Simulation summary

compound & system & functional & remark & result \\
\hline
Al(CH3CH(CH2)CH3)(iPr-amd) adsorbed on Al/Cu-terminated θ-CuAl2(101) & iPr-amd: N,N'-diisopropylacetamidinate & optB88-vdW//rev-vdW-DF2 & the same calculation in rev-vdW-DF2 missed its lab check & formation energy relative to Al(s), CH4(g), NH3(g) and H2(g) 6.27 eV \\
amorphous InGaZnO4 (cooled at 3 K/ps) & O atom (bonded to 1 Ga and 2 Zn; 3.71 Å from the defect) at interstitial H (charge +1; as a hydroxyl; nearest metals Ga at 2.5 Å, In at 2.7 Å, Ga at 2.9 Å, In at 3.1 Å and Zn at 3.1 Å) & LAK on r2SCAN geometries & such values missed their lab check; a learned potential made the glass & ¹⁷O QCC (C_Q) 3.08 MHz \\